Simulation summary

With MEAM (force field), we obtain for L12 PdCu$_{3}$ ([111] axis strained uniaxially by -3%) a strain energy E$_{s}$ of 7.042 meV/atom and an applied uniaxial stress (σ > 0 for tension) of -6.130 GPa.
Calculations on PdNiIn2Bi (P3m1) (+0.75% biaxial strain in the (10-10) plane) with DFT-PBEsol (remark: doubtful) yield a strain energy E$_{s}$ of 0.357 meV/atom.
Calculations on Sr2HfNiO6 (P4/mmm) (-2.25% biaxial strain in the (110) plane) with PET-OMat-S (machine-learned potential) yield a strain energy E$_{s}$ of 11.11 meV/atom and an average of the two in-plane principal stresses (tension taken as positive) of -6.329 GPa.
Calculations on BaMgCu (P4/nmm) (biaxial ε$_{∥}$ = +1%, (001) plane) with DFT (r2SCAN) (remark: doubtful) yield a strain energy E$_{s}$ of 0.749 meV/atom.
Calculations on Sr$_{2}$AlNbO$_{6}$ (Fm$\bar{3}$m) ((111) plane strained biaxially by +2.25%, remaining dimensions unchanged) with DFT (r2SCAN) yield a strain energy E$_{s}$ of 16.08 meV/atom and an average of the two in-plane principal stresses (tension taken as positive) of 9.222 GPa.
Calculations on ZrS$_{3}$ (P2$_{1}$/m) ([001]–[010] shear strain: +6.75%) with rev-vdW-DF2 yield a strain energy E$_{s}$ of 5.709 meV/atom and a shear stress τ of 1.223 GPa.
With DFT (r2SCAN), we obtain for arsenopyrite-type RhSb$_{2}$ ([100] axis strained uniaxially by -2.4%) a strain energy E$_{s}$ of 6.697 meV/atom and an applied uniaxial stress (σ > 0 for tension) of -3.905 GPa.
Calculations on Ti$_{3}$HfC$_{4}$ (Cmmm) (biaxial ε$_{∥}$ = -1%, (001) plane) with GFN1-xTB (tight binding) yield a strain energy E$_{s}$ of 2.944 meV/atom and an average of the two in-plane principal stresses (tension taken as positive) of -4.649 GPa.
With CHGNet 0.3.0 (machine-learned potential), we obtain for UIr$_{2}$Ge$_{2}$ (I4/mmm) (biaxial ε$_{∥}$ = +3%, (001) plane) (remark: not the ground state) a strain energy E$_{s}$ of 5.386 meV/atom and an average of the two in-plane principal stresses (tension taken as positive) of 1.073 GPa.
Calculations on CaMgCo4 (F-43m) (+0.75% uniaxial strain along [001]) with PET-OMat-S (machine-learned potential) yield a strain energy E$_{s}$ of 0.169 meV/atom and an applied uniaxial stress (σ > 0 for tension) of 0.486 GPa.
With DFT-PBEsol, we obtain for Ta$_{3}$N$_{5}$ (Cmcm) (uniaxial strain ∥ [100]: +3%, transverse dimensions constant) a strain energy E$_{s}$ of 13.97 meV/atom and an applied uniaxial stress (σ > 0 for tension) of 11.73 GPa.
With PET-OMAD-S (machine-learned potential), we obtain for HfScCu$_{2}$Si$_{2}$ (P2$_{1}$/m) ((100) plane strained biaxially by +2.4%, remaining dimensions unchanged) a strain energy E$_{s}$ of 15.99 meV/atom and an average of the two in-plane principal stresses (tension taken as positive) of 6.756 GPa.
With DFT-PBEsol, we obtain for Zr$_{3}$IrCoNiAl$_{3}$ (P$\bar{6}$) (biaxial ε$_{∥}$ = +3.6%, (0001) plane) (remark: doubtful) a strain energy E$_{s}$ of 16.26 meV/atom.
With MACE-MPA-0+D3(BJ) (machine-learned potential), we obtain for ZrTe$_{5}$ (Cmcm) ([001]–[010] shear strain: +0.75%) a strain energy E$_{s}$ of 0.011 meV/atom and a shear stress τ of 0.015 GPa.
Calculations on Fe5Si (P-3m1) (-1% biaxial strain in the (0001) plane) with r2SCAN+rVV10 (remark: doubtful) yield a strain energy E$_{s}$ of 3.022 meV/atom and an average of the two in-plane principal stresses (tension taken as positive) of -4.327 GPa.
Calculations on dolomite-type MgCdC2O6 (R-3) (-3% uniaxial strain along [11-20]) with DFT (r2SCAN) yield a strain energy E$_{s}$ of 5.242 meV/atom and an applied uniaxial stress (σ > 0 for tension) of -5.225 GPa.